With DFT-LDA, we obtain for iron digermanide (P4<sub>2</sub>/mnm) a mean atomic volume of 15.9 A^3/atom.
With DD-PBE0, we obtain for Na2MnSnSe4 (I-4) (remark: doubtful: the result may have an error that comes from the set-up or the analysis) an E<sub>onset</sub> (α = 10 μm⁻¹) of 2.198 eV.
Calculations on Hg<sub>2</sub>MgTe<sub>3</sub> (mercury magnesium telluride) (I4/mmm) with DFT (PBEsol) yield a wavenumber of the lowest-lying optical phonon at the Brillouin zone centre (negative if imaginary) of 22.56 cm-1.
Calculations on Li<sub>4</sub>ZrS<sub>4</sub> (lithium zirconium sulfide) (I-42m) with PET-OMAD-S (machine-learned potential) yield an elastic modulus C<sub>44</sub> of 3.26 GPa, a ν<sub>H</sub> of 0.359, a polycrystalline P-wave velocity of 4.093 km/s, a shear sound speed (polycrystalline) of 1.919 km/s and a θ<sub>D</sub> from elastic constants of 231.6 K.